Simulation summary

Pd3Ag2Sn (Cmmm), (010) surface, 6.1 Å film
functional: DFT (r2SCAN)
density of electronic states g(E) within roughly 0.2 eV on either side of the Fermi level: 0.276 states/eV per atom